DFT results

[HSE] tetragonal SrZrO3 (I4/mcm, tetragonal): theoretical VBM–CBM gap = 5.22 eV
[GGA-PBEsol] HfSnGe2O8 (Cmm2, orthorhombic): static εr = 19.3